Simulation summary

The etch step (*O)2SiF2 + HF(g) + H2O(g) → (*O)SiF3 + *OH + H2O(g) (HF breaking the Si-O back bond, with H2O as the proton's relay; once the site has reacted with 1 HF) on amorphous SiO2 with 4.1 F per nm² (at the Si that starts bonded to F at 1.56, F at 1.57, O at 1.60 and O at 1.60 Å, whose 1.60 Å bond breaks, 1.45 nm² cell) was studied in HSE06-D3(BJ)//r2SCAN+rVV10 with a ωB97M-V cluster correction (remark: r2SCAN+rVV10 missed its lab check on barriers; a barrierless path may exist; a higher saddle may lie on the way; one patch of a glass that a learned potential made; one site of one small amorphous model; the saddle covers only a later part of the step; the saddle covers only part of the step; the surface is metastable, as it has a lower form), where its reverse barrier height measured from the adsorbed product state equals 0.47 eV.